Calculations on Zr6CN5 (P-3m1) with LAK yield a density of states within about 0.4 eV of the Fermi level of 0.295 states/eV per atom. With r2SCAN, we obtain for an atomically thin sheet of NaF$_2$ a density of states within about 0.4 eV of the Fermi level of 0.207 states/eV per atom. Calculations on Nb$_3$V$_3$S$_8$ (Pm) with WC yield a density of states within about 0.4 eV of the Fermi level of 0.480 states/eV per atom. With PBE+SOC, we obtain for LiY$_2$Zn$_8$In (Pmmm) a density of states within about 0.4 eV of the Fermi level of 0.473 states/eV per atom. Calculations on NbSi$_3$C$_2$Ge$_2$ (P3m1) (under 6 GPa) with PW91 yield a density of states within about 0.4 eV of the Fermi level of 0.364 states/eV per atom. Calculations on ZnCdPbO3 (P4mm) (at 6 GPa) with LDA yield a density of states within about 0.4 eV of the Fermi level of 0.079 states/eV per atom. Calculations on Ta$_2$NbAl$_9$ (Fmmm) (ε = +1.6% along [001], all other strain components zero) with PBEsol yield a density of states within about 0.4 eV of the Fermi level of 0.189 states/eV per atom, an energy relative to the unstrained cell of 3.805 meV/atom and a uniaxial stress, positive in tension of 4.689 GPa. With PBE, we obtain for MoSn$_3$S$_8$ (R$\bar{3}$m) ((0001) plane strained biaxially by +2%, remaining dimensions unchanged) a density of states within about 0.4 eV of the Fermi level of 0.485 states/eV per atom, an energy relative to the unstrained cell of 4.234 meV/atom and a mean in-plane stress, positive in tension of 1.389 GPa. With SCAN, we obtain for SnSi$_2$ (C2/m) (+2% [001] uniaxial strain) a density of states within about 0.4 eV of the Fermi level of 0.144 states/eV per atom. With r2SCAN, we obtain for CoNi3Si2 (P21/m) a density of states within about 0.4 eV of the Fermi level of 0.490 states/eV per atom. With LDA, we obtain for Ru$_{11}$Rh (Amm2) (biaxially strained by +2.4% in the (010) plane) a density of states within about 0.4 eV of the Fermi level of 0.895 states/eV per atom. Calculations on TiMo3S8 (P-6m2) (-3% biaxial strain in the (0001) plane) with r2SCAN+D3(BJ) (remark: doubtful: the average over energy may be far from the value at the Fermi level itself, and can even change the other way) yield a density of states within about 0.4 eV of the Fermi level of 0.114 states/eV per atom. Calculations on MoSi7C8 (R3m) (-0.5% uniaxial strain along [0001]) with PBEsol yield a density of states within about 0.4 eV of the Fermi level of 0.120 states/eV per atom, an energy relative to the unstrained cell of 0.426 meV/atom and a uniaxial stress, positive in tension of -2.571 GPa. With PBE+D3(BJ), we obtain for TaMo3Se8 (Imm2) (-1% biaxial strain in the (010) plane) (remark: doubtful) a density of states within about 0.4 eV of the Fermi level of 0.281 states/eV per atom. With r2SCAN, we obtain for Mo6TlS8 (R-3) a density of states within about 0.4 eV of the Fermi level of 0.573 states/eV per atom. With GFN1-xTB (tight binding), we obtain for HfWZr2S8 (C2/m) a density of states within about 0.4 eV of the Fermi level of 0.597 states/eV per atom, a shear modulus (Hill average) of 12.43 GPa, a Young's modulus (Hill average) of 31.84 GPa, a Poisson's ratio (Hill average) of 0.281, a longitudinal speed of sound in a polycrystal of 2.896 km/s and a transverse speed of sound in a polycrystal of 1.598 km/s. With r2SCAN+rVV10, we obtain for Mo$_2$CoNiP$_2$ (P$\bar{6}$2m) a density of states within about 0.4 eV of the Fermi level of 0.566 states/eV per atom. With optB86b-vdW, we obtain for RuCoNi$_2$Ge$_4$ (Pm) (biaxially strained by +3% in the (001) plane) a density of states within about 0.4 eV of the Fermi level of 0.469 states/eV per atom. With r2SCAN, we obtain for ZnNi$_2$O$_4$ (Imma) a density of states within about 0.4 eV of the Fermi level of 0.417 states/eV per atom, a spin polarisation near the Fermi level of -0.62 % and a largest spin moment on one atom of 1.259 μB. Calculations on Au2CuInSn4 (Pmn21) (at 0.5 GPa) with r2SCAN yield a density of states within about 0.4 eV of the Fermi level of 0.376 states/eV per atom. Calculations on HfTi$_5$O$_6$ (P$\bar{6}$) with LAK yield a density of states within about 0.4 eV of the Fermi level of 0.113 states/eV per atom. Calculations on Hf2TaGeO8 (Pmm2) (at 3 GPa) with PBEsol yield a density of states within about 0.4 eV of the Fermi level of 0.177 states/eV per atom. Calculations on Ti$_5$Co$_{11}$ (P4mm) ((100) plane strained biaxially by +1.6%, remaining dimensions unchanged) with PBEsol yield a density of states within about 0.4 eV of the Fermi level of 1.151 states/eV per atom, a spin polarisation near the Fermi level of -37.75 %, a largest spin moment on one atom of 1.170 μB, an energy relative to the unstrained cell of 6.468 meV/atom and a mean in-plane stress, positive in tension of 6.289 GPa. With MS2, we obtain for CuSe (Cmcm) (+1.5% uniaxial strain along [001]) a density of states within about 0.4 eV of the Fermi level of 0.350 states/eV per atom.